## methylated a-SiO2 representing SiOCH, with surface densities of 2.8 nm⁻² for Si-CH3 and 1.4 nm⁻² for OH, reaction O-H* + SiCl4 → O-SiCl3* + HCl, 1.45 nm² cell, gas at 10 Pa
transition-state theory on r2SCAN+rVV10 results
remark: not checked against measurements; one patch of a glass that a learned potential made; the slab may have a lower form
Arrhenius-form activation energy for release of the gaseous product from the surface at 250 °C: 0.17 eV
lg(A/s⁻¹), desorption of the gaseous product, T = 250 °C: 13.7
log10[k_des(product) (s⁻¹)] at 250 °C: 12.2

## amorphous HfO2 with 6.7 × 10¹⁴ F atoms/cm², reaction F* + aniline → NHPh* + HF, 1.19 nm² cell, gas at 10 Pa
transition-state theory on ωB97M-V//r2SCAN+rVV10 results
remark: not checked against measurements; one patch of a glass that a learned potential made; the slab has a lower form
Arrhenius-form activation energy for release of the gaseous product from the surface at 250 °C: 1.06 eV
log10[k_des(product) (s⁻¹)] at 250 °C: 5.8

## a-Al2O3 with an OH site density of 7.2 sites/nm², reaction O-H* + HfI4 → O-HfI3* + HI, 1.11 nm² cell, gas at 10 Pa
transition-state theory on rev-vdW-DF2//r2SCAN+rVV10 results
remark: not checked against measurements; one patch of a glass that a learned potential made; other bonds change too; the slab has a lower form
Arrhenius-form activation energy for release of the gaseous product from the surface at 250 °C: 0.34 eV
log10[k_des(product) (s⁻¹)] at 250 °C: 11.8

## β-Si3N4(0001) with 6.0 OH/nm² and 6.0 NH/nm², reaction O-H* + Hf(MeCp)2Me(OMe) → O-Hf(MeCp)2(OMe)* + CH4 (Hf(MeCp)2Me(OMe) = methoxo(methyl)bis(methylcyclopentadienyl)hafnium), 1.50 nm² cell, gas at 10 Pa
transition-state theory on HSE06-D3(BJ)//r2SCAN+rVV10 results
remark: not checked against measurements; the slab has a lower form; with estimated vibrations
Arrhenius-form activation energy for release of the gaseous product from the surface at 250 °C: 0.15 eV
log10[k_des(product) (s⁻¹)] at 250 °C: 11.1

## a-Ta2O5 with an OH site density of 4.7 sites/nm², reaction [C2H5O]* + MoCl5 → Cl* + [C2H5O]MoCl4 at a full inhibitor layer of ethanol (bound by EtOH + OH* → C2H5O* + H2O; 4.7 per nm²), less one molecule per cell,, 1.27 nm² cell, gas at 10 Pa
transition-state theory on optB88-vdW//r2SCAN+rVV10 results
remark: not checked against measurements; in the adsorbed product the ligand only bridges to the surface; one patch of a glass that a learned potential made; the separated products may be too high; the slab has a lower form; with estimated vibrations
Arrhenius-form activation energy for release of the gaseous product from the surface at 400 °C: 0.99 eV
log10[k_des(product) (s⁻¹)] at 400 °C: 11.0